DFT results

SrBr2·H2O (Pnma) | r2SCAN+rVV10 (remark: with a line 80% as strong at 258 cm⁻¹) | dominant Raman peak position (120–400 cm⁻¹ window) 362 cm^-1